Computed values

## BaIn2Te4 in Cccm
r2SCANh results
heat of formation: -1.03 eV/atom

## CuWNO6 in P-1
r2SCAN+rVV10 results
heat of formation: -1.27 eV/atom

## intermetallic CaNb4Pd2 in Cmmm
r2SCAN results
heat of formation: -0.25 eV/atom

## BaSr2MoSe6 (barium strontium molybdenum selenide) in I41/acd
r2SCAN results
heat of formation: -1.51 eV/atom

## La6Mg5Ti5O24 (lanthanum magnesium titanium oxide) in P-1
r2SCAN results
heat of formation: -3.45 eV/atom

## Zr2Cr3Si5 in C2/c
r2SCAN results
heat of formation: -0.46 eV/atom

## Pb2TiO5 (lead titanium oxide) in Pc
r2SCAN+rVV10 results
heat of formation: -1.97 eV/atom

## Ni2TaSi (nickel tantalum silicide) in Imm2
r2SCAN results
heat of formation: -0.56 eV/atom

## CdI2-type NiO2
r2SCAN+U results
heat of formation: -0.69 eV/atom

## VPdCuP2 in P21/m
r2SCAN+rVV10 results
heat of formation: -0.48 eV/atom

## Li2Ti3Bi2Te2 (lithium titanium bismuth telluride) in P-3m1
r2SCAN results
heat of formation: -0.59 eV/atom

## Cs1 In1 O4 Si1 in R3
r2SCANh results
heat of formation: -2.32 eV/atom

## Sn3Ge5 in Ama2
r2SCAN results
heat of formation: 0.04 eV/atom

## AuHfTiO5 (gold hafnium titanium oxide) in P21/c
r2SCAN+U results
heat of formation: -2.69 eV/atom

## Ag1 Ba2 O5 Sb1 in Cmcm
r2SCAN results
heat of formation: -2.08 eV/atom

## CuMn2WN4 (copper manganese tungsten nitride) in I-4
r2SCAN results
heat of formation: -0.39 eV/atom

## Y4O5 in P2
r2SCAN+rVV10 results
heat of formation: -3.58 eV/atom

## As5 Ge3 Sc1 in P4/nmm
r2SCAN+rVV10 results
heat of formation: -0.26 eV/atom

## ScW2N5 (scandium tungsten nitride) in P-3
r2SCAN results
heat of formation: -0.85 eV/atom

## YbVO2 in Fd-3m
r2SCAN results
heat of formation: -2.66 eV/atom

## Al1 B1 Hf1 O5 in P21/c
r2SCAN results
heat of formation: -3.20 eV/atom

## Cu2Au4O3 (copper gold oxide) in P-4m2
r2SCAN results
heat of formation: -0.27 eV/atom

## Pb5O4 (lead oxide) in Pmmn
r2SCAN+rVV10 results
heat of formation: -1.12 eV/atom

## intermetallic RbAu in Pm-3m
r2SCAN results
heat of formation: -0.31 eV/atom

## GaSnTaS5 (gallium tin tantalum sulfide) in P-1
r2SCAN+rVV10 results
heat of formation: -0.82 eV/atom

## O5 Ru1 Si1 in P1
r2SCAN+rVV10 results
heat of formation: -1.75 eV/atom

## Ba3ScInSb4 (barium scandium indium antimonide) in Pmn21
r2SCAN results
heat of formation: -1.07 eV/atom

## Fe2GaCrO6 (iron gallium chromium oxide) in Pna21
r2SCAN+U results
heat of formation: -1.99 eV/atom

## intermetallic Sc2MnAlBi in Cmcm
r2SCAN+rVV10 results
heat of formation: -0.53 eV/atom

## Bi2NiO5 in P-1
r2SCAN+U+rVV10 results
heat of formation: -1.16 eV/atom

## CdTh3Pa2Te4 (cadmium thorium protactinium telluride) in P4/mmm, non-spin-polarized
r2SCAN+rVV10 results
heat of formation: -0.77 eV/atom

## LiGdHfO4 (lithium gadolinium hafnium oxide) in P2/c
r2SCAN results
heat of formation: -3.38 eV/atom